With HSE, we obtain for the N_O defect in amorphous InGaZnO<sub>4</sub> with a low mass density of 5.24 g cm⁻³ (at the oxygen site bound to gallium at 1.84 and 1.84 Å and to zinc at 2.04 Å before defect formation) (remark: a learned potential made the glass; not checked against measurements, and a related check on crystals missed; a single hole may be bound too weakly; one site in one model) a trap depth E<sub>c</sub> − E<sub>t</sub> (+/0) of 1.06 eV, a trap depth E<sub>c</sub> − E<sub>t</sub> (0/-) of 0.49 eV, a trap level E<sub>t</sub> − E<sub>v</sub> (+/0) of 1.43 eV and a trap level E<sub>t</sub> − E<sub>v</sub> (0/-) of 2.00 eV.

Calculations on the model's only N atom bonded to four Si in the amorphous Si3N4 in a stack of Si<sub>3</sub>N<sub>4</sub> on polar GaN surfaces with PBEsol on HSE06 geometries (remark: atoms' shifts narrowly missed their lab check; one small model of the interface; includes this model's interface dipole) yield an initial-state N 1s binding-energy shift (relative to the mean line inside the GaN) of -0.65 eV.

With r²SCAN, we obtain for an O atom (bonded to 2 In and 2 Ga; 3.50 Å from the defect) at an O vacancy (charge 0; the missing O was bonded to 2 In, 1 Ga and 1 Zn; nearest metals In at 1.9 Å, In at 2.2 Å, Ga at 2.4 Å, Zn at 3.0 Å and Zn at 3.4 Å) in amorphous In-Ga-Zn oxide (In:Ga:Zn = 2:1:3) (remark: such values missed their lab check; a learned potential made the glass; includes a lasting rearrangement of the glass; the sign means little, as η is near 1) a ¹⁷O quadrupole coupling C_Q (eQV_zz/h) of 1.48 MHz and a quadrupole asymmetry parameter η of 0.97.

Calculations on Mo(CO)₅(PH₃) → Mo(CO)₅ + PH₃ (gas phase) with ωB97M-V//ωB97X-D3(BJ) (remark: not checked against measurements) yield a D_0 of 1.37 eV.

With r2SCAN with semicore states, we obtain for a Zn atom (bonded to 4 O at 1.89 to 2.01 Å) in amorphous In-Ga-Zn oxide (In:Ga:Zn = 1:3:2) (defect-free, quenched sample 5) (remark: such values missed their lab check; a learned potential made the glass) a nuclear quadrupole coupling constant C_Q of ⁶⁷Zn of 19.7 MHz.

With r2SCAN+rVV10, we obtain for the reaction Ru(tmm)(CO)3 → Ru(tmm)(CO)2* + CO (Ru(tmm)(CO)3 = tricarbonyl(trimethylenemethane)ruthenium) at a full inhibitor layer of butylamine (bound by BuNH2 → C4H11N*; 1.7 per nm²), less one molecule per cell, on amorphous Si<sub>3</sub>N<sub>4</sub> film surface with NH<sub>2</sub> and NH site densities of 4.3 and 4.3 nm⁻², respectively (cell footprint 1.16 nm²) (remark: an unconfirmed saddle; one patch of a glass that a learned potential made; other bonds change too; the slab has a lower form) a Bader atomic charge of the N atom taking part in the reaction, at the transition state of -1.52 e, a Bader atomic charge of the Ru atom taking part in the reaction, at the transition state of 0.89 e and a Bader atomic charge of the C atom taking part in the reaction, at the transition state of 1.09 e.

Calculations on the reaction [S]* + Mo(CO)6 → [S]Mo(CO)5* + CO at a full inhibitor layer of benzenethiol (bound by PhSH → C6H5* + S* + ½ H2; 2.0 per nm²) on bare Mo(110) (1.54 nm² cell) with r2SCAN+rVV10 (remark: not checked against measurements; an unconfirmed saddle) yield a ΔE‡ relative to the separated reactants of -0.05 eV and an activation barrier relative to the adsorbed state of 0.46 eV.

Calculations on a single Pt adatom on Ru(0001) (unreacted with the surface) with GGA-PBEsol (remark: the same calculation in r2SCAN+rVV10 missed its lab check; the program warned about an electronic state) yield an adatom binding energy E<sub>b</sub>, free-atom reference (positive = bound) of 5.83 eV.

With PBEsol ΔSCF on r2SCAN+rVV10 geometries, we obtain for an S atom (in CH3O3S; bonded to 3 O and C) of the adsorbed product of the step OH* + MeSO3H → O3SMe* + H2O on hydroxylated hexagonal La<sub>2</sub>O<sub>3</sub>(0001) with a surface OH concentration of 10.0 × 10¹⁴ cm⁻² (coverage = 0.83/nm2) (remark: its lab check passed, but had no case like this; one of several forms of this termination; the surface is metastable, as it has a lower form; the product may have lower forms; a little less sure, as it converged slowly) a S 2p3/2 core-level binding energy (CLBE, from the surface's pre-adsorption vacuum level, aligned to one measured peak) of 172.18 eV.

Calculations on AlMe3 adsorbed on TiN(111), with a full layer of NH in the places of the next N (coverage 1.08 per nm², intact) with rev-vdW-DF2 (remark: not checked against measurements; an idealized termination) yield a ΔE<sub>ads</sub> relative to ½ Al2(CH3)6(g) of -0.36 eV.

With r2SCAN+rVV10, we obtain for the reaction O-H* + HfCp2Cl2 → O-Hf(C5H5)Cl2* + CpH (HfCp2Cl2 = dichlorobis(cyclopentadienyl)hafnium) at a full inhibitor layer of (dimethylamino)trimethylsilane (bound by SiMe3(NMe2) + H* → SiC3H9* + C2H7N; 2.8 per nm²) on amorphous SiO2 with 4.1 OH per nm² (1.45 nm² cell) (remark: not checked against measurements; one patch of a glass that a learned potential made; the slab has a lower form) an overall energy change of reaction from isolated reactants to isolated products of 0.85 eV.

With r2SCAN+rVV10//rev-vdW-DF2, we obtain for the reaction AlBr* → Al* + Br* on Al-terminated γ-TiAl(110) (remark: this method puts whole depositions too far uphill; the slab's lower magnetic state isn't used) a surface reaction energy ΔE, each adsorbate in its own cell of 0.95 eV.

Calculations on the Si–N bond-breaking reaction between NH<sub>3</sub> and Si(NH<sub>2</sub>)<sub>3</sub>-N(SiH<sub>3</sub>)<sub>2</sub> (silicon nitride in the cluster approximation) under aqueous conditions (explicit solvation by 3 further H2O, 1 mol dm⁻³ etchant, by an associative mechanism) with B3LYP-D4/C-PCM (remark: this method missed its lab check; ωB97M-V's Si-N barriers are far below those from measured etch rates) yield a ΔG at 25 °C from the lower to the upper of the two points defining the ωB97M-V barrier of 138.5 kJ mol⁻¹.

Calculations on the band of the O-H stretch of hydrogen-bonded OH bonded to two Al (the lower in wavenumber of 2 such; one mode per cell) at the reacting site after the step O-H* + MoCl5 → O-MoCl4* + HCl on hydroxylated α-Al2O3(0001), with 15.3 bridging OH per nm² (1.4 nm² cell) with GGA-PBEsol (remark: not checked against measurements; the product may have lower forms) yield a per-cell infrared absorption intensity for light polarized normal to the surface of 1.5 km/mol.

Calculations on an isolated system of one neutral nickel atom and one neutral osmium atom (lowest state found, E(AB) − E(A) − E(B)) with scalar-relativistic ωB97M-V (remark: not checked against measurements; lacks spin-orbit coupling, which matters here) yield an interaction potential at an internuclear distance of 1.6 Å of 5.711 eV, an interaction potential at an internuclear distance of 1.8 Å of 0.688 eV and an interaction potential at an internuclear distance of 2 Å of -0.931 eV.

With r2SCAN+rVV10, we obtain for Si<sub>2</sub>H<sub>6</sub> adsorbate on a bare m-HfO<sub>2</sub>(-111) slab (molecular adsorbate, areal density 0.76 nm⁻²) (remark: at best metastable, as a reacted form is lower in r2SCAN+rVV10) an adsorption-induced deformation energy of the surface of 0.98 eV, an adsorbate deformation energy of 1.60 eV, an interaction energy of adsorbate and substrate frozen in their adsorbed geometries of -3.71 eV and a nonlocal dispersion contribution to the adsorption energy of -0.40 eV.

Calculations on a threefold-coordinated Ge atom with one dangling bond and three O neighbours, near the interface between GeO<sub>2</sub> and Ge(001) (3.7 Å into the amorphous GeO2 from interface 2, total charge 0, reaction: Ge-H + H2O → Ge-OH + H2) with HSE06 + transition-state theory with a kT/h prefactor (remark: one path at one site in one model; not checked against measurements) yield an order of magnitude, log10(k/s⁻¹), of the forward rate with zero-point vibrational energy correction at 125 °C of -15.1 and an order of magnitude, log10(k/s⁻¹), of the forward rate with zero-point vibrational energy correction at 400 °C of -3.4.

Calculations on gaseous SiH(NEt2)2 (name: bis(diethylamido)hydridosilicon) with ωB97M-V//ωB97X-D3(BJ) yield a Si 3p weight in the hole orbital created by vertical ionization of 47 %, a N 2p weight in the hole orbital created by vertical ionization of 22 %, a Si 3s weight in the hole orbital created by vertical ionization of 13 %, a H 1s weight in the hole orbital created by vertical ionization of 9 % and an RMS radius of the orbital vacated by vertical ionization of 1.9 Å.

With rev-vdW-DF2, we obtain for CH<sub>3</sub>N(C)CH<sub>2</sub>* dissociation to CH<sub>2</sub>N(C)CH<sub>2</sub>* + H* on Ni-terminated δ-Ni<sub>2</sub>Si(100) (cell axes ordered b < a < c) (remark: this method missed its lab check) a forward activation barrier from the adsorbed reactant of 0.87 eV.

Calculations on a C atom (in C4F5; bonded to 2 C and F) of reacted hexafluorobutadiene (split into C4F5 (on Si) and F (on Si)) on dimerized Si(100) (2×1) fully covered by OH/H pairs, one per dimer, with the OH groups in line along one side of the row (coverage = 0.85/nm2) with r2SCAN ΔSCF on r2SCAN+rVV10 geometries (remark: its lab check passed, but had no case like this; other products may be lower) yield a C 1s core-level binding energy (CLBE, from the surface's pre-adsorption vacuum level, aligned to one measured peak) of 292.15 eV.

Calculations on a Ga atom (bonded to 4 O; 3.46 Å from the defect) at an O vacancy holding one H (charge -1; as H on metal; the missing O was bonded to 1 In, 1 Ga and 1 Zn; nearest metals In at 2.0 Å, Zn at 2.1 Å, Ga at 2.6 Å, Ga at 3.2 Å and Zn at 3.5 Å) in In-Ga-Zn oxide (amorphous, 1:2:1 metal atomic ratio) with LAK on r2SCAN geometries (remark: such values missed their lab check; a learned potential made the glass; metals trap two of the electrons, and in HSE06 such forms are almost never as stable as charge +1; includes a lasting rearrangement of the glass) yield a ⁷¹Ga quadrupolar coupling constant C_Q of 18.8 MHz.

Calculations on a ferroelectric Pca2_1 HfO<sub>2</sub>(001) film sandwiched between Rh(111) electrodes under short-circuit conditions (film: 8 cation layers, single domain, electrodes: FCC Rh strained to film, interfaces: abrupt, polarization reference: cubic fluorite) with RPBE on r2SCAN+rVV10 geometries (remark: the same calculation in HSE06 missed its lab check; the electrode is strained by up to 5.8%) yield an electron barrier Φ<sub>e</sub> at the interface with negative bound polarization charge of 2.37 eV, an electron barrier height for polarization directed toward the interface of 2.75 eV, a hole injection barrier at the electrode from which the polarization points away of 2.24 eV and a p-type SBH (polarization into the interface) of 1.85 eV.

With r2SCAN+rVV10, we obtain for a 3-layer stack of GaS in AbbA CaaC AbbA stacking (stacking notation starts at the bottom, capitals mark anions) (remark: not checked against measurements) a layer-projected weight of the conduction band minimum (CBM) on layer 2 from the bottom of 58 % and a layer-projected weight of the conduction band minimum (CBM) on layer 3 from the bottom of 21 %.

Calculations on the reaction NiCp(NO)* → Ni(Cp)* + NO* on Ni/Si-terminated NiSi(010) (axes b < a < c) with rev-vdW-DF2 yield a nickel-nitrogen distance in the activated complex (bond being broken) of 2.35 Å, an imaginary frequency of the transition state (magnitude, rigid slab) of 91 1/cm, a net atomic Bader charges summed over the adsorbate in the transition state of -1.88 e and a ZPE correction to the forward barrier of -0.03 eV.